DFT results

[DFT-r2SCAN] SrHfP2 (R3m): plasma energy = 1.41 eV, √⟨v_F²⟩ = 4.07 ×10⁵ m/s, product of electrical resistivity ρ and carrier mean free path λ = 107 ×10⁻¹⁶ Ω m², minimum plasma energy ħω_p = 0.85 eV, largest principal plasma frequency = 1.62 eV, ρλ product along the best axis = 84.3 ×10⁻¹⁶ Ω m²